Calculated properties

BaFe12O19 [P63mc]
functional: r²SCAN, an upper bound
energy gain from the polar distortion: 0.0 meV per atom
energy barrier for polarization reversal: 0.0 meV per atom

K2TiSe3 [Cmc21, #36]
functional: r²SCAN, an upper bound
energy gain from the polar distortion: 0.0 meV per atom
energy barrier for polarization reversal: 0.0 meV per atom